Computed values

According to DFT (PBEsol), ordered Hf$_{0.25}$Zr$_{0.75}$O$_2$ (C2/m, monoclinic) has a formation enthalpy of -3.51 eV atom⁻¹.
According to PET-OMat-S+D3(BJ) (machine-learned potential), Cd6S3TeSe2 (P31m) has a formation enthalpy of -0.57 eV atom⁻¹.
At the DFT (PBE) level, Cd$_3$HgSe$_2$S$_2$ (Pm, monoclinic) shows a formation enthalpy of -0.53 eV atom⁻¹.
According to DFT-LDA, NbMoS$_4$ (Pmn2$_1$, orthorhombic) (remark: doubtful: it includes the strain energy of another functional's geometry) has a formation enthalpy of -0.89 eV atom⁻¹.
At the DFT (PBEsol) level, Ba$_4$S$_3$O (Pm$\bar{3}$m, cubic) shows a formation enthalpy of -2.13 eV atom⁻¹.
According to MACE-MPA-0 (machine-learned potential), Ti12AlIn3N4 (Im-3m) has a formation enthalpy of -0.94 eV atom⁻¹.
At the DFT (PBEsol) level, MoW$_2$GeSi$_5$ (Cm, monoclinic) shows a formation enthalpy of -0.42 eV atom⁻¹.
According to DFT (PBEsol), Si4Ge3C (P-43m) has a formation enthalpy of 0.22 eV atom⁻¹.
According to PW91, sodium lanthanum titanate (NaLaTi$_2$O$_6$) (Cmmm, orthorhombic) (remark: doubtful: it includes the strain energy of another functional's geometry) has a formation enthalpy of -3.18 eV atom⁻¹.
According to r2SCAN meta-GGA, Li$_2$TaNbO$_6$ (C2, monoclinic) (remark: doubtful: it includes the strain energy of another functional's geometry) has a formation enthalpy of -2.81 eV atom⁻¹.
At the AM05 level, violarite (FeNi$_2$S$_4$) (remark: doubtful: it includes the strain energy of another functional's geometry) shows a formation enthalpy of -0.40 eV atom⁻¹.
At the DFT (PBEsol) level, TaNbS$_2$Se$_2$ (Cm, monoclinic) (remark: doubtful: it includes the strain energy of another functional's geometry) shows a formation enthalpy of -1.00 eV atom⁻¹.
According to PET-OMAD-S (machine-learned potential), SrAl2Si2 (P-3m1) has a formation enthalpy of -0.30 eV atom⁻¹.
At the DFT-LDA level, ordered Ga$_{0.75}$Al$_{0.25}$N (C2/m, monoclinic) (remark: doubtful: it includes the strain energy of another functional's geometry) shows a formation enthalpy of -0.83 eV atom⁻¹.
According to DFT (PBE), a 2D sheet of Hf$_2$Sn$_2$Te$_3$SSe$_4$ has a formation enthalpy of -0.68 eV atom⁻¹.
According to SevenNet-l3i5+D3(BJ) (machine-learned potential), a sheet of In6Se5S (Cm) (1 layer) has a formation enthalpy of -0.45 eV atom⁻¹.
According to DFT (PBEsol), Na3SbS4 (I-43m) has a formation enthalpy of -0.78 eV atom⁻¹.
At the PBE+D3 level, CsRb$_3$Na$_2$O$_6$ (Pmm2, orthorhombic) shows a formation enthalpy of -1.17 eV atom⁻¹.
According to PET-OMat-S (machine-learned potential), a 2D sheet of ordered MoSe$_{1.25}$S$_{0.75}$ has a formation enthalpy of -0.77 eV atom⁻¹.
According to PET-MAD-S 1.6 (machine-learned potential), a 2D sheet of ordered Sb$_2$Te$_{0.5}$S$_{2.5}$ (remark: doubtful: it relaxed to a cell whose proportions differ from the given one's by over 8%) has a formation enthalpy of -0.21 eV atom⁻¹.
According to DFT (PBEsol), Cs$_2$Pb$_2$Cl$_3$I$_2$Br (Pmmm, orthorhombic) has a formation enthalpy of -1.38 eV atom⁻¹.
At the DFT (PBEsol) level, Cs$_3$KPd$_2$Cl$_8$ (Fmmm, orthorhombic) shows a formation enthalpy of -1.44 eV atom⁻¹.
According to LAK, In3P2As (P-3m1) (remark: doubtful: it includes the strain energy of another functional's geometry) has a formation enthalpy of -0.06 eV atom⁻¹.
At the SevenNet-0 (machine-learned potential) level, NiAs-type vanadium phosphide (P6$_3$/mmc, hexagonal) shows a formation enthalpy of -0.83 eV atom⁻¹. When it is measured, the formation enthalpy is -255.2 kJ/mol (298 K).